Within r2SCAN, with a whole hole, La4NCl5 [C2/m] is found to have a N K-edge XANES first-peak cross section (full core hole) of 1.034 Mb, a full-core-hole first-peak position in N 1s XAS of 397.35 eV, a position of the first maximum in the first derivative of the full-core-hole N K-edge XAS spectrum of 396.7 eV and an energy of the strongest N K-edge peak (full core hole) of 400.3 eV.